Compound, Symmetry, Case, Functional, Remark, Density of states within about 0.4 eV of the Fermi energy [states/eV per atom]
Mg2PdGa8, Cmmm, "Pb substituting for Ga (site 1 of 3), 1 in 24", r2SCAN meta-GGA, doubtful: it relaxed to a cell whose proportions differ from the given one's by over 8%, 0.311
rhombohedral Te3As4, "R-3m, no. 166", -, DFT-LDA, doubtful, 0.235
rhombohedral In3GaPSb3, "R3m, no. 160", -, mBEEF, -, 0.049
monoclinic Y4SbAsSe2, "P2/m, no. 10", "neutral native yttrium interstitial, supercell size: 32 atoms", HSE06 hybrid DFT, -, 0.350
tetragonal Hf-Ag compound HfAg3, "P4/nmm, no. 129", -, SG4, -, 0.354
monoclinic tin hafnium niobium sulfide (SnHfNb2S8), "P2/m, no. 10", "neutral sulfur vacancy (next to 1 Nb and 2 Sn), supercell size: 24 atoms", r2SCAN+D3(BJ)-ATM, -, 0.373
TiAl7, C2/m, "neutral Al vacancy (site 2 of 4), 32-atom cell", HSEsol, -, 0.398
La2Au4InGa3, P-4m2, -, r2SCAN+SOC, -, 0.484